We ran r2SCAN+rVV10 on polar orthorhombic (Pca21) Hf0.5Zr0.5O2 with Ca on 3.12% of the cation sites and compensating vacancies on 1.56% of the O sites ((111) film at +2% biaxial strain, one quasi-random Zr16Hf15CaO63 cell, lowest unconstrained path found for polarization reversal in 32 formula units) (remark: not checked against measurements) and found that its activation barrier for ferroelectric switching is 25.1 meV per formula unit. When the reaction Si-O + HF → Si-F + H-O of one molecule with one Si-O bond in amorphous SiO2 of ordinary density, built by bond switching (at one 1.64 Å bond picked for a low transition state, with the attacked Si bonded to 4 O, and the leaving O to 2 Si at an angle of 129° to the bond, at the transition state) is calculated with r2SCAN+rVV10 (remark: the glass is a bond-switching model; the highest of 2 saddles), the wavenumber of the imaginary mode with the remaining glass immobilised is 546 cm-1, the distance between the attacked Si and the leaving O is 1.78 Å, the Si···F separation of the attacked centre and the guest molecule's F is 1.93 Å, the interatomic distance between the reacting molecule's F and the migrating H is 1.19 Å and the O···H distance (leaving atom to transferred atom) is 1.17 Å. We ran DFT-r2SCAN on polar orthorhombic (Pca21) HfO2 with Sb on 18.8% of the cation sites and compensating vacancies on 4.69% of the O sites (stress-free, one quasi-random Hf26Sb6O61 cell, uniform polarization reversal with the polar and spacer layers swapping roles) (remark: not checked against measurements) and found that its energy difference between the reversed and initial states at fixed dopant positions is 45.4 meV per formula unit and its half of the polarisation reversal 2P_s along the c-axis is 32.2 μC/cm². We ran DFT-r2SCAN on a self-supporting film (orientation (100), thickness 0.5 nm) of Nb (space group #229) (3 atomic layers thick, [001] transport direction, T = 300 K) (remark: not checked against measurements) and found that its ballistic conductance divided by width (G_b/W) is 7.37 G₀/nm, its G_ballistic/A is 1.15 ×10¹⁵ S/m², its ballistic conductance per unit area relative to bulk is 0.601 and its electrical conductivity normalized to the bulk value for the same constant relaxation time is 0.584.